DFT results

Task: estimate the PBEsol result for monoclinic ordered HfTe<sub>0.5</sub>Se<sub>0.5</sub> [Pc].
Answer: HfSe–HfTe mixing energy (I41md endmembers as reference) 62.43 meV atom⁻¹